Calculated properties

* MoSb2O6 (Fmm2, #42): r²SCAN mass per unit volume 5.54 g cm⁻³, signed distance to the hull of all other phases (positive above) 9 meV per atom, cohesive energy of the solid 4.80 eV per atom
* MoTc3Al2B4 (Pmm2): LDA inverse absorption coefficient α⁻¹ at 30.4 nm from time-dependent density functional theory 16.2 nm, inverse absorption coefficient α⁻¹ at 58.4 nm from time-dependent density functional theory 7.4 nm, TD-DFT reflectivity R at λ = 30.4 nm 0.72 %, TD-DFT reflectivity R at λ = 58.4 nm 33.3 %
* α-NaFeO2-type SrHfN2: r²SCAN electronic dielectric constant 8.57, min ω_opt(Γ) 85 cm^-1, wavenumber of the highest vibrational mode at the Brillouin zone center with TO–LO splitting 615 cm^-1, average frequency ω_avg of the polar lattice vibrations 113 cm^-1
* Ra2AcTaO6 (C2/m, #12): r²SCAN mass per unit volume 9.15 g cm⁻³, signed distance to the hull of all other phases (positive above) -17 meV per atom, cohesive energy of the solid 6.42 eV per atom
* HgAsO3 (P-31m, #162): DD-r²SCANH with spin-orbit coupling calculated band gap 3.4 eV
* Nb2IrPtSn2 (R3m): LDA net magnetization 0.0 μB/atom
* Na4CuAgAs2 (Pmma, #51): r²SCAN+rVV10 DOS effective mass of electrons mde 0.46 m_0, m*e along the lightest axis 0.14 m_0, maximum directional electron effective mass 0.87 m_0, energy separation to the next conduction band at the CBM 0.08 eV, DOS effective mass md* for holes 0.98 m_0, effective hole mass mh* along the direction of smallest mass 0.15 m_0
* CsBiF4 (P21): rev-vdW-DF2 V/N 21 Å³ per atom
* CuZnGaTe3 (C2221, #20): the Wannier-Mott model (on r²SCAN's masses and permittivity) Wannier exciton Bohr radius aX 84.7 Å, excitonic binding energy EB from the Mott–Wannier model 0.008 eV
* K2PtTe2 (Immm, #71): r²SCAN r2SCAN high-frequency relative permittivity 6.46
* NaPbP (P63mc, #186): r²SCAN+rVV10 mass per unit volume 5.45 g cm⁻³, signed distance to the hull of all other phases (positive above) 27 meV per atom, cohesive energy of the solid 2.91 eV per atom
* Ta2Si2CN4 (P-3m1, #164): r²SCAN+rVV10 mass per unit volume 8.38 g cm⁻³, signed distance to the hull of all other phases (positive above) 150 meV per atom, cohesive energy of the solid 6.99 eV per atom, D(EF) 0.15 per eV per atom